Calculated properties

HSEsol predicts that In32Sn7TeS32 [P1, no. 1] has a formation energy of -0.58 eV/atom.
r2SCAN meta-GGA predicts that Ca2CdAs2 [Cmc2_1, no. 36] has a formation energy of -1.12 eV/atom.
r2SCAN meta-GGA predicts that CsKCa6Si2As2 [R3m] has a formation energy of -0.75 eV/atom.
PBE0 gives ScAlF6 [Fm-3m, no. 225] a formation energy of -3.98 eV/atom.
r2SCAN meta-GGA gives Zr9Be8PbSi8Bi [P2/m, no. 10] a formation energy of -0.71 eV/atom.
r2SCAN+rVV10 predicts that CsYTe4 [P4/nmm] has a formation energy of -1.06 eV/atom.
r2SCAN+U predicts that Sm2MnInO6 [P21/c] has a formation energy of -2.92 eV/atom.
r2SCAN+rVV10 predicts that Sr4SiTeSe [I2_12_12_1, no. 24] has a formation energy of -1.40 eV/atom.
r2SCAN meta-GGA gives Mo2Ni3Ge [P6_3/mmc, no. 194] a formation energy of -0.18 eV/atom.
r2SCAN meta-GGA gives Ti3Cd2B4 [P-3m1, no. 164] a formation energy of -0.75 eV/atom.
r2SCAN meta-GGA gives Li2Ba2SrCaSi2N6 [C2/c, no. 15] a formation energy of -1.11 eV/atom.
r2SCAN+rVV10 gives CuCdZnTe3 [P-3m1, no. 164] a formation energy of -0.27 eV/atom.
r2SCAN meta-GGA gives Ti7Rh10Ga3 [P4/mmm, no. 123] a formation energy of -0.89 eV/atom.
r2SCAN meta-GGA predicts that BaLa5Sb6 [C2/m, no. 12] has a formation energy of -1.43 eV/atom.
optB86b-vdW predicts that Ga2SeS [P321, no. 150] has a formation energy of -0.60 eV/atom.
r2SCAN meta-GGA predicts that CsNb2O4 [Pmm2] has a formation energy of -2.57 eV/atom.